DFT results

## amorphous SiO2 with 4.1 OH per nm², reaction [C2H3O2]* + Mo(C6H6)2 → [C2H3O2]Mo(C6H6)* + C6H6 at a full inhibitor layer of acetic acid (bound by AcOH + OH* → C2H3O2* + H2O; 3.4 per nm²), less one molecule per cell,, 1.45 nm² cell
optB88-vdW//r²SCAN+rVV10 results
remark: not checked against measurements; a structure isn't fully relaxed; one patch of a glass that a learned potential made; the slab has a lower form
reaction energy including product desorption, relative to the separated reactants: 0.94 eV

## clean Si(111)-2×2 with adatoms, reaction Ga(CH3)3(g) → Ga(CH3)2* + CH3* (dissociative adsorption; Ga(CH3)2 goes to the Si rest atom and CH3 to the Si adatom) at an adatom and the nearest rest atom (bare Si and bare Si), 1.54 nm² cell
transition-state theory on HSE06-D3(BJ)//r²SCAN+rVV10 results
remark: r2SCAN+rVV10 missed its lab check on barriers
common logarithm of the rate coefficient in s⁻¹ for reaction from the adsorbed state at T = 400 °C: 11.6
common logarithm of the rate coefficient in s⁻¹ for reaction from the adsorbed state at T = 600 °C: 11.9
common logarithm of the rate coefficient in s⁻¹ for reaction from the adsorbed state at T = 800 °C: 12.1
common logarithm of the rate coefficient in s⁻¹ for reaction from the adsorbed state at T = 1000 °C: 12.2

## SiH3Br adsorbate on TaSi2(10-12), Si-terminated
detailed balance with unit sticking on optB88-vdW//rev-vdW-DF2 results
remark: the same calculation in rev-vdW-DF2 missed its lab check on binding energies
log10 of the desorption rate constant in s⁻¹ at 200 °C: 11.3
log10 of the desorption rate constant in s⁻¹ at 300 °C: 11.9
log10 of the desorption rate constant in s⁻¹ at 400 °C: 12.3

## alpha-alumina, oxygen divacancy (Va_O–Va_O), charge +2, atom: Al with 4 O at 1.82 to 1.96 Å, 1.9 Å from the defect
r²SCAN ΔSCF results
remark: such values missed their lab check, which had only other elements
Al 2p core-level shift relative to the perfect crystal: 0.07 eV
initial-state Al 2p binding-energy shift with respect to the pristine crystal: 0.69 eV
screening contribution to the Al 2p binding-energy shift with respect to the pristine crystal: -0.62 eV

## monoclinic hafnium oxide (P21/c), tin dopant on a hafnium site (Sn_Hf), charge -1, spin 1/2, about C1 symmetry, nucleus: O with 3 Hf at 2.09 to 2.21 Å and 1 Sn at 2.36 Å, 2.36 Å from the atom with the most spin
r²SCAN on HSE06 geometries results
remark: this charge is never the stable one
¹⁷O NQCC: -1.43 MHz
net unpaired spin inside the atomic Voronoi polyhedron: 0.054 electrons

## SiClF3* dissociation to SiF3* + Cl* on Si-terminated RhSi(011), a MnP-type structure indexed with b < a < c
rev-vdW-DF2 results
Si-Cl bond length in the transition state (breaking bond): 2.21 angstrom
magnitude of the imaginary vibrational wavenumber at the saddle point, slab kept rigid: 108 1/cm
net charge on the adsorbate at the saddle point (Bader partitioning): -0.34 e
ZPE correction to the forward barrier: -0.03 eV

## scandium-doped wurtzite AlN (8.33% of cation sites), (0001)-oriented film at +3% biaxial strain, single Al44Sc4N48 special quasirandom structure, monodomain
r²SCAN+rVV10 results
remark: not checked against measurements
piezoelectric stress coefficient e33: 2.49 C m⁻²
piezoelectric stress coefficient e31: -0.50 C m⁻²
piezoelectric stress coefficient e15: -0.10 C m⁻²
effective piezoelectric stress coefficient e31,f of a clamped film: -1.65 C m⁻²

## atomic H adsorbed on Sc/Si-terminated ScSi(010) (axes c < a < b)
optB88-vdW//rev-vdW-DF2 results
remark: the same calculation in rev-vdW-DF2 missed its lab check
reaction energy of formation from gaseous H2: -0.41 eV

## gas-phase dissociative ionization e⁻ + Ta(NtBu)Br2 → TaBr2⁺ + NtBu + 2 e⁻
B2GP-PLYP-D3(BJ)//ωB97X-D3(BJ) results
remark: not checked against measurements
minimum energy thermochemically required for the reaction at 0 K: 14.06 eV

## reaction Ru(cymene)(tmm)(g) + 14 (CH3)2NNH2(g) → Ru(s) + 14 CH3NCH2(g) + 14 HCN(g) + 24 H2(g), cymene: p-cymene, tmm: trimethylenemethane
CCSD(T) with measured sublimation enthalpies results
enthalpy of reaction at 298 K: 17.08 eV

## IGZO (P2/m), fluorine-lithium pair (F_O–Li_Zn), Ga and Zn ordered in rows, charge +1, spin 1/2, on the O site with 3 In and 1 Zn at a mean 2.12 Å, about Cs symmetry, nucleus: Ga with 5 O at 1.85 to 2.09 Å, 1.97 Å from the atom with the most spin, mean of 2 alike
DD-PBE0 on HSE06 geometries results
nuclear quadrupole coupling constant (NQCC) of gallium-69: 22.1 MHz
net unpaired spin inside the atomic Voronoi polyhedron: -0.010 electrons

## monoclinic (P21/c) Hf0.5Zr0.5O2 with Y on 6.25% of the cation sites and Ta on 6.25% of the cation sites, clamped to the polar phase's (001) plane at +2% biaxial strain, in its own lowest orientation, one quasi-random Hf14Zr14Y2Ta2O64 cell
r²SCAN+rVV10 results
CN_eff(Y): 6.7
average bond distance of Y to its bonded neighbors: 2.248 angstrom
CN_eff(Hf): 6.6
average bond distance of Hf to its bonded neighbors: 2.125 angstrom
CN_eff(Zr): 6.7
average bond distance of Zr to its bonded neighbors: 2.139 angstrom